At the r2SCAN meta-GGA level, Fe5GaGe2 (I4/mmm) shows an average volume per atom of 13 Å3/atom.